DFT results

Hf3TaCN3 (P3m1)
functional: PBEsol
c33: 576.2 GPa
c44: 126.3 GPa
Poisson's ratio (Voigt–Reuss–Hill average): 0.253
polycrystalline longitudinal elastic wave velocity v_l: 6.001 km/s
polycrystalline shear wave velocity: 3.450 km/s
θ_D^el: 507.8 K

LaCoP (I41md), +0.8% biaxial strain in the (001) plane
functional: r²SCAN
remark: without LO-TO splitting
highest optical phonon frequency at Γ: 308 cm^-1

Ga4As3P (P-43m)
functional: r2SCAN+D3(BJ)
enthalpy of formation: -0.45 eV/atom

In3AlMg2Se8 (R-3m)
functional: r²SCAN
average ε_∞: 6.708
zero-frequency electronic refractive index (directional average): 2.590

Al2ScN3 (I-4m2), uniaxial strain ∥ [001]: -1%
functional: HSE06
theoretical minimum direct band gap: 3.637 eV

CdRhNiIn (F-43m)
functional: MACE-MPA-0 (machine-learned potential)
enthalpy of formation: -0.16 eV/atom

Sb2Al2PAs3 (R3m)
functional: LDA
theoretical energy gap: 0.00 eV

AlGa2N3 (I-4m2), uniaxial strain ∥ [110]: -1.6%
functional: PET-OMAD-S (machine-learned potential)
lattice thermal conductivity (κ_xx + κ_yy + κ_zz)/3 at 300 K: 104.7 W/m-K
κ_L (⊥ c, 300 K): 116.7 W/m-K
average κ_L at 300 K (isotopically pure): 113.5 W/m-K

PbSn2Ta9 (C2/m), ε_biax = -2.4% in the (100) plane
functional: PBEsol
remark: doubtful: the result may have an error that comes from the set-up or the analysis
strain perpendicular to the (100) plane: 4.159 %

B5P2As2Sb (R3m)
functional: PBEsol
c13: 42.32 GPa
c33: 347.4 GPa
c44: 113.2 GPa
Poisson's ratio (Voigt–Reuss–Hill average): 0.156
empirical Vickers hardness estimate: 18.94 GPa
polycrystalline longitudinal elastic wave velocity v_l: 8.051 km/s

BiPTe2I2 (Pm)
functional: PET-OMat-S+D3(BJ) (machine-learned potential)
enthalpy of formation: -0.28 eV/atom

TiZn2GeO6 (R3)
functional: BEEF-vdW
polycrystalline longitudinal elastic wave velocity v_l: 7.117 km/s
polycrystalline shear wave velocity: 3.871 km/s
θ_D^el: 589.9 K